GGA-PBEsol predicts that a film, in (11-20) orientation, of BaMoF6 (thickness t ≈ 11 Å (ordered-cell indices), Br substitution at the outermost F sites) (remark: doubtful) has a net spin moment of 0.25 μB per atom.
r²SCAN predicts that a neutral W vacancy in WFePd6 [P4/mmm] (32-atom cell, from the pure elements) (remark: doubtful: the run may have ended in a false, metastable or unconverged electronic or spin state) has a formation energy E_f of -0.60 eV.
r²SCAN+D3(BJ) gives PtPd3Te5Se3 [P1] an enthalpy of formation of -0.36 eV per atom.
r²SCAN gives a (11-20) slab of rhombohedral TiIr2RhAl4 [R-3m] (thickness t = 4.3 Å) (remark: not the ground state) a mean distance to the closest neighbouring atom of 2.546 Å, a distance between the top and bottom atomic planes of the slab of 2.925 Å and a minimum interatomic distance of 2.511 Å.
DFT-LDA predicts that the point defect C_i^× in hexagonal BaMgAu [P-6m2] (24-atom supercell) has a N(E) within ~0.4 eV of EF of 0.617 states/eV per atom.
DFT-LDA predicts that the (110) surface of Ge3Si [I-42d] (15.9 Å film, hydrogen-capped) (remark: doubtful: it includes the strain energy of another functional's geometry) has a surface energy γ relative to the bulk crystal and gas-phase H2 of 0.152 J m⁻².
MACE-MPA-0 (machine-learned potential) gives the point defect Co_Ni in tetragonal Sc3PdNi2 [P4/mmm] (1/8 substitution) a ΔE_sub of 0.27 eV.
sX-LDA gives rhombohedral ZnTe [R-3m] a computed energy gap of 1.48 eV. As measured, ZnTe (sphalerite, F-43m) has a band gap of 2.2 eV.
GGA-PBEsol predicts that a (10-11) slab of hexagonal YFe6Si6 [P6/mmm] (thickness t = 11.1 Å) has a net spin moment of 0.60 μB per atom.
GGA-PBEsol predicts that the point defect C_Si in tetragonal Ti2Si [I4/mcm] (1/8 substitution) has a N(E) within ~0.4 eV of EF of 0.673 states/eV per atom.
optB86b-vdW gives tetragonal Rh3Al [I4/mmm] a N(E) within ~0.2 eV of EF of 0.867 states/eV per atom and an average Fermi velocity of 2.154 10⁵ m/s.
GGA-PBEsol gives the point defect In_Mg in spinel Mg2VO4 (1/8 substitution) a unit-cell edge length a of 8.410 Å, an average nearest-neighbor distance at the 6-coordinate dopant site of 2.154 Å and a lattice volume change on a per-atom basis of 2.992 %.
HSE predicts that the point defect C_N (site 1 of 2) in rhombohedral Ti2NbMo3N6 [R3] (1/24 substitution) has a N(E) within ~0.4 eV of EF of 0.261 states/eV per atom.
PBEsol+SOC predicts that a (0001) slab of trigonal CoNi2 [P-3m1] (thickness t = 6.0 Å) has a net spin moment of 1.06 μB per atom.
HSE gives a (101) slab of tetragonal Fe5Co3Pd2 [P4/mmm] (thickness t = 5.4 Å) (remark: doubtful: the result may have an error that comes from the set-up or the analysis) a maximum local spin moment of 3.475 μ_B.
HISS+SOC gives a (100) slab of tetragonal KHBr2 [I4/mcm] (thickness t = 14.5 Å) (remark: doubtful: it includes the strain energy of another functional's geometry) an E_surf of 0.04 J m⁻².